Ba2EuNbO6 in C2/c was studied in r2SCAN meta-GGA, where its average second-order on-site IFC of Ba atoms equals 87 N/m, its average second-order on-site IFC of Eu atoms equals 235 N/m, its average second-order on-site IFC of Nb atoms equals 395 N/m and its average second-order on-site IFC of O atoms equals 142 N/m.